crystal & symmetry & functional & result \\
\hline
LaW8O24 & I4/mmm & r²SCAN+U & nearest neighbours (W–O) 1.89 Å; nearest neighbours (La–O) 2.63 Å \\
Rb3CeBr6 & P21/c & HSE06 & computed least direct gap 4.85 eV \\
AuBaSTe$_{2}$Y & Cmcm, orthorhombic & r²SCAN+rVV10 & distance to the next valence band 0.15 eV \\
N$_{2}$OZr$_{2}$ & C2/m, monoclinic & r2SCAN & formation energy -2.32 eV per atom \\